We ran PBEsol on fluorite TiO2 (Fm-3m) (remark: doubtful) and found that its energy relative to the P6422 structure is 124.2 meV/atom.